Calculated properties

transition-state theory on rev-vdW-DF2//r²SCAN+rVV10 predicts that the reaction RuO4 → RuO3* + O* at a full inhibitor layer of butylphosphonic acid (bound by BuPO3H2 → PC4H10O3* + ½ H2; 5.4 per nm²), less one molecule per cell, on bare (111) face of copper (cell footprint 1.48 nm², gas pressure set to 10 Pa) (remark: not checked against measurements; from a constrained structure, not a true saddle; the inhibitors move aside, over an unknown barrier; the reference layer relaxed to a lower form; the top may be a constrained point on the way into the layer; with estimated vibrations) has a log10 kr (reverse reaction, kr in s⁻¹) at 250 °C of 5.5.

rev-vdW-DF2 gives CH3Cl on the (111) surface of nickel a minimum bond length from adsorbed-species chlorine to surface nickel of 2.35 Å, a r(C–H) within the adsorbate of 1.09 Å and a r(C–Cl) within the adsorbate of 1.82 Å.